{"compound": "hydroxylated anatase TiO2(001) at a terminal OH coverage of 4.7 nm⁻²", "system": "surface Ti atom (bonded to 5 O, and to O of the adsorbate; 1.5 Å below the adsorbate-free surface's top heavy atom) beside intact adsorbed EtCOOH, surface coverage 0.78 nm⁻²", "method": "r2SCAN+rVV10", "remark": "the real surface's full reconstruction is left out", "shortest Ti–O bond length [Å]": 1.87, "longest Ti-O bond distance [Å]": 2.04, "substrate–adsorbate bond distance d(Ti–O) [Å]": 2.01}